Computed values

An Ag atom occupying a Zn lattice site in ordered Mg0.25Zn0.75Se in #215 (an ordered alloy) was studied in HSE (remark: less sure for a partly filled d or f shell; the host's gap may be too narrow), where its E(+/0) - E_VBM equals 0.17 eV, its E_CBM - E(+/0) equals 2.47 eV, its E(0/−) - E_VBM equals 0.54 eV and its E_CBM - E(0/−) equals 2.10 eV. Within r²SCAN ΔSCF on r²SCAN+rVV10 geometries, a Ga atom (in a molecule with no bond to the surface; bonded to 2 C) of intact adsorbed GaMe3 on clean β-Si3N4(10-10) slab (coverage 0.76 per nm²) (remark: not checked against measurements; partly dissociated, with a bond stretched by over 18%; at best metastable, as a reacted form is lower) is found to have a ΔBE_initial(Ga 2p3/2) vs. Ga bonded to 3 C in gas-phase GaMe3 of 4.14 eV. The reaction Ge-S + H2 → Ge-H + H-S of one molecule with one Ge-S bond in GeS2 in the amorphous state (at one 2.25 Å bond picked for a low transition state, with the attacked Ge bonded to 4 S, and the leaving S to 2 Ge at an angle of 104° to the bond) was studied in r²SCAN+rVV10 (remark: not checked against measurements; a learned potential made the glass; other bonds change too; the molecule is no longer intact at the start; includes a lasting rearrangement of the glass), where its encounter complex energy relative to the infinitely separated molecule and glass equals -0.16 eV. Within r²SCAN on HSE06 geometries, a F atom occupying an O lattice site complexed with N on the O site in sinoite (disilicon dinitride oxide) (charge +1, spin 1/2, about Cs symmetry, nucleus: Si with 3 N at 1.68 Å and 1 F at 1.78 Å, 3.17 Å from the atom with the most spin, mean of 2 alike) is found to have a site spin magnetisation (Voronoi-cell integration) of 0.001 electrons. Within rev-vdW-DF2, AlH(dmap) adsorbed on Al-terminated NiAl(100) (dmap: 1-dimethylamino-2-propoxide) is found to have a shortest bond between an Al atom of the adsorbate and an Al atom of the surface of 2.54 Å, a shortest adsorbate-to-substrate Al–Ni bond distance of 2.96 Å, a shortest adsorbate-to-substrate O–Al bond distance of 1.87 Å, a shortest adsorbate-to-substrate H–Al bond distance of 1.72 Å, a length of the longest C-C bond within the adsorbed species of 1.53 Å and an intramolecular Al–O bond length of the adsorbed species of 1.90 Å. Within ωB97M(2) with measured sublimation enthalpies, the reaction Ni(iPr-dad)2(g) → Ni(s) + 2 CH3CHCH2(g) + 2 CH3CN(g) + 2 C2H4(g) + 2 HCN(g) + 2 H2(g) (iPr-dad: 1,4-diisopropyl-1,4-diazabutadiene) (remark: the same calculation in ωB97M-V missed its lab check) is found to have a ΔHr at 298 K of 6.03 eV. A gain peak (mostly the C-H stretch of CH bonded to two C and Pt) in the infrared difference spectrum (after less before, reacting groups only, field normal to the surface, 20 cm-1 line width) of the step Pt(MeCp)Me3 → Pt(MeCp)Me2* + Me* on pristine Ir(111) slab (1.0 nm² cell) was studied in r²SCAN+rVV10 (remark: such values missed their lab check in r2SCAN+rVV10; other bonds also changed, which the equation doesn't show; the product may have lower forms), where its wave number (harmonic) equals 3183 1/cm. intermediate 2 of the aqueous SiF3-NHSiH3 + OH⁻ reaction (silicon nitride cluster model, Si–N cleavage) (2 further explicit waters, etchant at 1 mol/L, associative path; at this point: adduct) was studied in B3LYP-D4/C-PCM, where its distance between the central Si and the leaving N equals 2.010 Å, its Si–O distance to the incoming group equals 1.620 Å and its angle of the new bond relative to the bond to the leaving group equals 91 deg. Within r²SCAN, BN (boron nitride) in #186 (wurtzite structure, in tension along [2-1-10], other stresses relaxed) (remark: past the first instability in r2SCAN) is found to have a lowest vibrational frequency of a small supercell strained 17.5% in tension (rigid translations removed, imaginary shown as negative) of 5.86 THz. Within r²SCAN+rVV10, an N atom (bonded to 2 C and Si; accepting an H bond from O) of intact adsorbed SiH2(NEt2)2 on hydroxylated m-ZrO2(-111) at a bridging OH coverage of 4.5 nm⁻² (coverage 0.75 per nm²) (remark: a bond of the surface opens) is found to have a bond distance R(N–C) of 1.47 Å, a bond distance R(N–Si) of 1.76 Å, a H···acceptor distance of the hydrogen bond accepted from O of 1.90 Å and a vertical offset Δz from the highest non-H atom of the pre-adsorption surface of 1.7 Å. Within PBE0-D3(BJ)/SMD//B3LYP-D4 with no outer waters, the reaction [Co(H2PO4)(H2O)5]²⁺ + H2PO4⁻ ⇌ [Co(H2PO4)2(H2O)4]⁺ + H2O in aqueous solution (ligand, in any protonation state: phosphate) (remark: the same calculation in ωB97M-V/SMD missed its lab check; the method's mean absolute error on like measurements is 10.0 log units) is found to have a lg K for complex formation at 25 °C of 11.6. the splitting of the Ge-Ge bond by aqueous F⁻ in the GeH2(GeH3)-GeH3 cluster representing germanium (4 further explicit waters, etchant at 1 mol/L, direct path with no adduct) was studied in ωB97M-V/SMD//B3LYP-D4 (remark: this method missed its lab check; ωB97M-V's barriers for Ge and SiGe are far above those from measured etch rates), where its gas-phase electronic contribution to ΔG‡ at 25 °C equals 70.5 kJ/mol, its continuum solvation contribution to the Gibbs energy of activation at 25 °C equals 40.4 kJ/mol, its zero-point energy contribution to the Gibbs free energy of activation at 25 °C equals -9.9 kJ/mol, its thermal contribution to the activation enthalpy (excluding zero-point energy) at 25 °C equals 1.5 kJ/mol and its entropic contribution (−TΔS‡) to the Gibbs free energy of activation at 25 °C equals 51.5 kJ/mol. Within optB86b-vdW, a two-layer PtSSe on SnS2 heterostructure in the AbC BaC stacking, with S-Pt-Se sequence from the bottom in the top layer (sites lettered from the bottom, anions in capitals, strained to a common lattice) (remark: not checked against measurements; sensitive to the choice of valence shells) is found to have a total energy relative to the AbC AcB stacking of -5.06 meV per unit cell and a d_int (distance between the layers' facing atomic planes) of 2.818 Å. The etch step HF(g) → F (on 1 Ga) + H (on 1 O) (HF splitting its H-F bond, starting over Ga and O) on hydroxylated β-Ga2O3(010) with 5.8 terminal and 5.8 bridging OH per nm² (1.37 nm² cell) was studied in r²SCAN+rVV10, where its outward dipole moment of the cell with the products adsorbed, relative to the unreacted surface equals -0.13 e Å. Within ωB97M-V//r²SCAN+rVV10, the ligand transfer F* + SiI(CH3)3 → I* + SiF(CH3)3, which hands I to a top Li atom (originally bonded to 5 F) on LiF(100) (1.18 nm² cell) (remark: not checked against measurements) is found to have an adsorption energy of the reactant in the initial state, negative when bound of -0.35 eV, a reaction energy before product desorption, relative to the separated reactants of 0.04 eV and a ΔE_rxn (separated reactants → separated products, lowest-energy surface configuration found) of -0.11 eV. a C dangling bond (backed by three Si) with added SH near the interface of Al2O3 on 4H-SiC(0001) (1.1 Å into the 4H-SiC from interface 2, the C face, (000-1), of 4H-SiC against Al2O3) was studied in r²SCAN (remark: one site in one model; the site was built around H, so may be tight; a lower structure may be missing; the passivant doesn't stay bonded at the defect; the defect moves or rebonds away from this site; its depth differs with its charge; not checked against measurements), where its BE relative to a free SH radical (positive = bound), charge state -1 initial and final equals -1.25 eV and its binding energy (positive if bound) relative to a free SH radical (Fermi level at the CBM of 4H-SiC) equals -1.16 eV.